Compound; Space group; Method; Result
OsRuLu4; Cmmm; DFT (r2SCAN); "density 11.95 g/cm³; energy above competing phases -3 meV/atom; cohesive energy 5.68 eV/atom; states at Fermi level 0.37 per eV per atom"
SnCdSiO5; C2/c; DFT (r2SCAN); mean electron effective mass 0.34 electron masses
Ni4La2GeP3; P4mm; DFT (r2SCAN); "density 7.08 g/cm³; energy above competing phases 34 meV/atom; cohesive energy 5.03 eV/atom; states at Fermi level 0.46 per eV per atom"
Ti2PbBaO6; Amm2; DFT (r2SCAN); "density 6.83 g/cm³; cohesive energy 6.10 eV/atom"
Pt4Re2Si; P4/mmm; DFT (r2SCAN); "density 18.51 g/cm³; energy above competing phases 204 meV/atom; cohesive energy 6.31 eV/atom; states at Fermi level 0.76 per eV per atom"
Au2CaNaP2; P-3m1; linear response in PBEsol; electron-phonon coupling λ 0.28
Al6TcTi; Cmmm; DFT (r2SCAN); net magnetic moment 0.05 μB per atom
CsTaF6 (caesium hexafluorotantalate); Cmmm; hybrid DFT (HSE06); computed least direct gap 8.67 eV
CsInSBr2; Cmce; DD-RSH-CAM with spin-orbit coupling; computed band gap 5.08 eV
TlAg2Ho; Fm-3m; DFT-PBEsol; volume 20.5 Å³ per atom
MoPN; Cmc21; DFT (r2SCAN); "density 6.81 g/cm³; energy above competing phases 91 meV/atom; states at Fermi level 0.15 per eV per atom"
SnFeLu; F-43m; DFT (r2SCAN); net magnetic moment 0.00 μB per atom
La2CI; P63/mmc; DFT-PBEsol; "phonon-limited resistivity at 300 K along the best direction 35.75 μΩ cm; ratio of the highest to the lowest resistivity by direction 24.57; phonon-limited resistivity at 77 K by Ziman's formula 8.37 μΩ cm; rise of the phonon-limited resistivity with temperature at 300 K 0.37 % per K; Drude lifetime of the electrons at 300 K 11.0 fs; plasma energy in PBEsol 2.91 eV"
VNa3Te4; I-43m; hybrid DFT (HSE06); computed band gap 0.82 eV
ZrBa2Te4; Pbam; r2SCAN+rVV10; volume 37.8 Å³ per atom
Ge2SiH; P1; r2SCAN+rVV10; mean electron mass within the layers 0.13 mₑ